First-principles data

clean TiN(100) slab, surface Ti atom (bonded to 5 N, and to O of the adsorbate; 0.1 Å above the adsorbate-free surface's top heavy atom; one of 2 alike) beside intact adsorbed O3, adsorbate coverage of 0.86 per nm² by RPBE ΔSCF on r2SCAN+rVV10 geometries (remark: its lab check passed, but had no case like this; at best metastable, as a reacted form is lower) => Ti 2p3/2 relative binding energy (substrate line set to zero) 0.41 eV
bare, unpassivated (001) surface of the C54 polymorph of TiSi$_{2}$, surface Ti atom (bonded to 8 Si, and to N of the adsorbate; 0.1 Å below the adsorbate-free surface's top heavy atom) beside reacted NO (split into N (on Si and Ti) and O (on Si and Ti)), adsorbate coverage of 0.64 per nm² by PBEsol ΔSCF on r2SCAN+rVV10 geometries (remark: its lab check passed, but had no case like this; the thin slab distorts; the surface is metastable, as it has a lower form; other products may be lower) => Ti 2p3/2 relative binding energy (substrate line set to zero) 0.42 eV